Simulation summary

Compound & Symmetry & Method & Mean Bader charge (Zr) [e] & Mean Bader charge (Pt) [e] & Mean Bader charge (Si) [e] \\
\hline
ZrPtSi & Pnma & DFT-r2SCAN & 1.63 & -1.50 & -0.13 \\